{"compound": "Sc(NH₂)₂Br···NH₃ precursor complex on the gas-phase protolysis pathway to Sc(NH₂)₃ + HBr", "system": "singlet", "method": "ωB97X-D3(BJ)", "Sc–Br separation for the bond that undergoes scission in the reaction [Å]": 2.52, "Mayer bond order (MBO) of the Sc–Br bond cleaved during the reaction": 0.86, "H–N separation for the bond that undergoes scission in the reaction [Å]": 1.02, "Mayer bond order (MBO) of the H–N bond cleaved during the reaction": 0.96, "Sc–N separation for the bond created by the reaction [Å]": 2.30, "Mayer bond order of the Sc–N bond formed in the reaction": 0.35}